Simulation summary

formula; space group; functional; remark; mixing enthalpy with respect to P4/nmm WO3 and P4/nmm MoO3 [meV atom⁻¹]
molybdenum tungsten oxide MoWO6; P4mm, no. 99; r²SCAN; doubtful: the cell and its end members may not have kept one structure; 3.086